Simulation summary

| Formula | Symmetry | Functional | Remark | E_form [eV atom⁻¹] |
|---|---|---|---|---|
| C₃Hf₄ | R-3m | HSE06 | doubtful: it includes the strain energy of another functional's geometry | -0.94 |